Calculated properties

LDA predicts that a neutral Ca<sub>i</sub> center in intermetallic Ca<sub>3</sub>MgIn<sub>12</sub> (P4/mmm) (32-atom simulation cell) has a density of states within about 0.4 eV of the Fermi level of 0.472 states/eV per atom.

HSE06 predicts that a neutral Al<sub>i</sub> center in strontium palladium aluminum silicide (Sr<sub>2</sub>Pd<sub>3</sub>AlSi<sub>4</sub>) (P-4m2) (30-atom simulation cell) has a density of states within about 0.4 eV of the Fermi level of 0.273 states/eV per atom.

HSE06 gives a Pt<sub>Ti</sub> center in L12 TiPd<sub>3</sub> (1/8 substitution) (remark: doubtful: the average over energy may be far from the value at the Fermi level itself, and can even change the other way) a density of states within about 0.4 eV of the Fermi level of 0.244 states/eV per atom.

r2SCAN+rVV10 gives N substituting for O (next to 1 Ga) in Ca2MnGaO5 (Cm) (1 in 20) a density of states within about 0.4 eV of the Fermi level of 0.069 states/eV per atom, a spin polarisation near the Fermi level of 100 %, a net spin moment of the cell of 15 μB and a largest spin moment on one atom of 3.470 μB.

r2SCAN-L predicts that intermetallic CaNi<sub>4</sub>Al<sub>8</sub> (C2/m) has a density of states within about 0.4 eV of the Fermi level of 0.339 states/eV per atom.

v2-sregTM predicts that a Sc<sub>Ta</sub> center in intermetallic Ta<sub>3</sub>W<sub>2</sub>Mo<sub>3</sub> (R-3m) (1/12 substitution) has a density of states within about 0.4 eV of the Fermi level of 0.662 states/eV per atom.

r2SCAN predicts that a neutral V<sub>Co</sub> center (site 4 of 4) in manganese cobalt gallium silicide (Mn<sub>4</sub>Co<sub>8</sub>GaSi<sub>3</sub>) (R-3m) (48-atom simulation cell) has a density of states within about 0.4 eV of the Fermi level of 0.460 states/eV per atom, a spin polarisation near the Fermi level of 46.93 %, a net spin moment of the cell of 54.41 μB and a largest spin moment on one atom of 3.237 μB.

HSE06 predicts that Ga substituting for Al in L12 TiAl3 (Pm-3m) (1 in 48) has a density of states within about 0.4 eV of the Fermi level of 0.429 states/eV per atom.

PBEsol predicts that intermetallic Zr<sub>2</sub>NbPt<sub>9</sub> (P4/mmm) (remark: doubtful: the average over energy may be far from the value at the Fermi level itself, and can even change the other way) has a density of states within about 0.4 eV of the Fermi level of 0.678 states/eV per atom.

PBEsol predicts that Co3Ga2Sn2 (C2/m) (remark: doubtful: it relaxed to a cell whose proportions differ from the given one's by over 8%) has a density of states within about 0.4 eV of the Fermi level of 0.600 states/eV per atom, a spin polarisation near the Fermi level of -3.76 % and a largest spin moment on one atom of 0.393 μB.

HSE06 predicts that a Pt<sub>Au</sub> center in intermetallic Zr<sub>2</sub>AuAl<sub>2</sub> (P4/mbm) (1/8 substitution) has a density of states within about 0.4 eV of the Fermi level of 0.291 states/eV per atom.

SOGGA gives AlB2-type ScB<sub>2</sub> a density of states within about 0.4 eV of the Fermi level of 0.293 states/eV per atom.

HSE06 gives intermetallic Fe<sub>3</sub>Pt<sub>2</sub>Ni<sub>5</sub> (P4/mmm) a density of states within about 0.4 eV of the Fermi level of 0.427 states/eV per atom, a spin polarisation near the Fermi level of -45.04 % and a largest spin moment on one atom of 3.383 μB.

r2SCAN+SOC predicts that intermetallic Ti<sub>8</sub>Nb<sub>8</sub>Mo<sub>15</sub>Pb (Immm) has a density of states within about 0.4 eV of the Fermi level of 1.019 states/eV per atom.

PBEsol predicts that intermetallic MgRh<sub>2</sub>In (P4/mmm) has a density of states within about 0.4 eV of the Fermi level of 0.365 states/eV per atom.

HSE06 predicts that a Hf<sub>Y</sub> center in intermetallic YRh<sub>3</sub>Cu<sub>2</sub> (P6/mmm) (1/6 substitution) (remark: doubtful: it relaxed to a cell whose proportions differ from the given one's by over 8%) has a density of states within about 0.4 eV of the Fermi level of 0.323 states/eV per atom.

HSE06 gives a neutral V<sub>Rh</sub> center in intermetallic Rh<sub>2</sub>Cd<sub>5</sub> (Pbam) (28-atom simulation cell) a density of states within about 0.4 eV of the Fermi level of 0.338 states/eV per atom.

HLE17 gives intermetallic YPdAu<sub>4</sub> (R3m) a density of states within about 0.4 eV of the Fermi level of 0.439 states/eV per atom.

r2SCAN gives a Zn<sub>Cu</sub> center (11-fold site) in intermetallic MgYSc<sub>2</sub>Cu<sub>4</sub> (R-3m) (1/16 substitution) a density of states within about 0.4 eV of the Fermi level of 0.608 states/eV per atom.

r2SCAN+D3(BJ) gives a neutral S<sub>Mo</sub> center (site 1 of 2) in vanadium molybdenum niobium sulfide (VMo<sub>2</sub>NbS<sub>8</sub>) (Cm) (24-atom simulation cell) a density of states within about 0.4 eV of the Fermi level of 0.427 states/eV per atom.

r2SCAN predicts that intermetallic TiTaNiAu (P4mm) has a density of states within about 0.4 eV of the Fermi level of 0.494 states/eV per atom.

LDA gives a Pt<sub>Hf</sub> center in 1T-HfTe<sub>2</sub> (P-3m1) (1/9 substitution) a density of states within about 0.4 eV of the Fermi level of 0.289 states/eV per atom.

HSE06 predicts that a neutral V<sub>Fe</sub> center (6-fold site) in intermetallic FeCo<sub>2</sub> (R3m) (24-atom simulation cell) has a density of states within about 0.4 eV of the Fermi level of 0.278 states/eV per atom, a spin polarisation near the Fermi level of -27.47 %, a net spin moment of the cell of 51.97 μB and a largest spin moment on one atom of 3.262 μB.

r2SCAN+rVV10 predicts that rock-salt ScSe has a density of states within about 0.4 eV of the Fermi level of 0.628 states/eV per atom.

vdW-DF predicts that a neutral Sc-on-Co antisite in Sc5Co2Ag (Fmmm) (32-atom cell) has a density of states within about 0.4 eV of the Fermi level of 1.129 states/eV per atom.

r2SCAN+rVV10 predicts that CsCl-type CoSi has a density of states within about 0.4 eV of the Fermi level of 0.492 states/eV per atom, a spin polarisation near the Fermi level of -64.19 % and a largest spin moment on one atom of 0.961 μB.

HSE06 predicts that a neutral H<sub>i</sub> center in intermetallic NbPt<sub>7</sub> (C2/m) (32-atom simulation cell) has a density of states within about 0.4 eV of the Fermi level of 0.523 states/eV per atom.

r2SCAN gives a neutral C interstitial in Pt2Cu3 (C2/m) (30-atom cell) a density of states within about 0.4 eV of the Fermi level of 0.504 states/eV per atom.

HSE06 gives a Pd<sub>Cu</sub> center (6-fold site) in copper iron antimonide (CuFeSb) (R-3m) (1/8 substitution) a density of states within about 0.4 eV of the Fermi level of 0.318 states/eV per atom, a spin polarisation near the Fermi level of -6.24 %, a net spin moment of the cell of 21.84 μB and a largest spin moment on one atom of 2.917 μB.

GAM gives a Ge<sub>Si</sub> center in titanium gallium silicide (Ti<sub>6</sub>GaSi) (P-6m2) (1/6 substitution) a density of states within about 0.4 eV of the Fermi level of 0.990 states/eV per atom.

PBEsol gives copper nickel selenide (Cu<sub>5</sub>NiSe<sub>8</sub>) (F-43m) a density of states within about 0.4 eV of the Fermi level of 0.757 states/eV per atom.

r2SCAN predicts that a neutral V<sub>Sn</sub> center in intermetallic Pt<sub>4</sub>Sn (C2/c) (30-atom simulation cell) has a density of states within about 0.4 eV of the Fermi level of 0.613 states/eV per atom.